{"formula": "Ca-Rh compound Ca2Rh", "sg": "Fm-3m, #225", "case": "(111) surface plane, t_film = 7.9 Å", "xc": "HSE06", "density of states within about 0.2 eV of the Fermi energy [states/eV per atom]": 0.616}
{"formula": "ZnP2", "sg": "Pna21", "case": "(100) surface, 13.8 Å film", "xc": "MACE-MPA-0 (machine-learned potential)", "γ_surf [J/m^2]": 0.58}
{"formula": "double perovskite MgLa2GeO6", "case": "Ag_Mg defect, site fraction 1/4", "xc": "SevenNet-0 (machine-learned potential)", "substitutional energy [eV]": 6.19}
{"formula": "ordered PbS0.2Te0.4Se0.4", "sg": "Imm2, #44", "xc": "r²SCAN", "remark": "doubtful: the cell and its end members may not have kept one structure", "Pb5SSe4–Pb5STe4 mixing energy (Immm endmembers as reference) [meV per atom]": 17.05}
{"formula": "HfCu2", "sg": "I4/mmm", "case": "(110) surface, 4.6 Å film", "xc": "PBEsol", "γ_surf [J/m^2]": 1.67}
{"formula": "ordered Ga0.5Al1.5NP(11-20) slab", "sg": "P3m1, #156", "case": "t_film = 8.7 Å", "xc": "HISS", "EA [eV]": 3.48}
{"formula": "GdPdTl", "sg": "P-62m", "measured": "a = 7.766, c = 3.809 Å (Fe2P type)", "xc": "PBEsol", "a-axis lattice constant [Å]": 7.706, "c-axis lattice parameter [Å]": 3.844, "density [g cm⁻³]": 11.80, "average nearest-neighbor distance [Å]": 2.892, "shortest interatomic distance d_min [Å]": 2.798}
{"formula": "Cr3Si-type Nb3Pt", "case": "Hf_Pt defect, site fraction 1/8", "xc": "r²SCAN", "a-axis lattice constant [Å]": 5.194, "average distance from the dopant site to its 12 nearest neighbors [Å]": 2.933, "volume change per atom [%]": 1.314}
{"formula": "Mg-Y-Ag compound MgY3Ag4", "sg": "P4/mmm, #123", "case": "In_Ag defect, site fraction 1/16", "xc": "PBEsol", "density of states within about 0.4 eV of the Fermi energy [states/eV per atom]": 0.718}
{"formula": "Ba-Cu-Al compound BaCu2Al", "sg": "C2/m, #12", "xc": "HSE06", "remark": "doubtful", "density of states within about 0.4 eV of the Fermi energy [states/eV per atom]": 0.508}
{"formula": "Ag-Au-Sn compound AgAu3Sn", "sg": "C2/c, #15", "case": "(001) surface plane, t_film = 9.7 Å", "xc": "optB88-vdW", "remark": "doubtful: the cells may differ in a second way, such as a distortion that only some of them made, so their differences needn't come from the stated change", "work function [eV]": 4.79}
{"formula": "potassium strontium beryllium fluoride K2SrBe2F8", "sg": "R-3m, #166", "case": "Ga_Be defect, site fraction 1/8", "xc": "r2SCAN-L", "remark": "doubtful: differences from other cells or methods may come from unequal k-meshes, smearings or other settings", "maximum site-projected spin moment [Bohr magnetons]": 0.379}
{"formula": "BaTeO4(001) slab", "sg": "P21/c, #14", "case": "t_film = 20.3 Å", "xc": "MGGAC", "EA [eV]": 2.17}
{"formula": "Y8GaGe3Te4", "sg": "R-3m", "case": "As substituting for Ge, 1 in 6", "xc": "PBEsol", "substitutional energy [eV]": -1.55}
{"formula": "Ag-Au-Sn compound Ag2Au2Sn", "sg": "Cm, #8", "xc": "HISS", "calculated band gap E_g [eV]": 0.00}
{"formula": "ordered Sc0.75In0.25N(010) slab", "sg": "Pmmn, #59", "case": "t_film = 11.3 Å", "xc": "PBEsol", "E_vac − E_VBM [eV]": 3.89}